compound, space group, method, bulk modulus [GPa]
Sb2Se2S, "R-3m, no. 166", r2SCAN+D4, 33
VMo, "Cmmm, no. 65", DFT (r2SCAN), 234